P-6c2 BaTiSi3O9(0001) on F-43m ZnSe(111)A by r2SCAN+rVV10 with HSE06 band edges → barrier height for holes going from BaTiSi3O9 to ZnSe -2.31 eV, barrier height for electrons going from ZnSe to BaTiSi3O9 0.414 eV
XeF2 (101) with an Ag (100) overlayer by r2SCAN+rVV10 → closest atomic contact across the interface 2.29 Å, interfacial dipole -1.10 eV
Mo5Si3 (110)/Ag2BaSnS4 (001) Schottky contact by r2SCAN+rVV10 with HSE06 band edges (remark: this method failed a lab check: a barrier's change between two metals on one substrate) → barrier height ΦBn 0.866 eV, barrier height ΦBp 0.454 eV
Ca3VN3 (010) with an Ag (111) overlayer by r2SCAN+rVV10 → closest atomic contact across the interface 2.44 Å, interfacial dipole 2.22 eV
Cu (100) with a TaRu (110) overlayer, lattice match 3 by r2SCAN+rVV10 → ideal work of separation (W_sep) 4.07 J m⁻², closest atomic contact across the interface 2.46 Å, Φ(TaRu) − Φ(Cu) 0.0834 eV
P4/mmm NbIr(101) on Fm-3m Cu(110), fit 4 by r2SCAN+rVV10 → ideal work of separation (W_sep) 3.69 J m⁻², closest atomic contact across the interface 2.47 Å, Φ(NbIr) − Φ(Cu) -0.112 eV
P4mm PbTiO3(100) on Cmcm AgCuS(110), fit 2 by r2SCAN+rVV10 → closest atomic contact across the interface 1.93 Å, interfacial dipole 0.0656 eV
CaCN2 (01-12) with a hexagonal Co (0001) overlayer by r2SCAN+rVV10 → closest atomic contact across the interface 2.12 Å, interfacial dipole 2.12 eV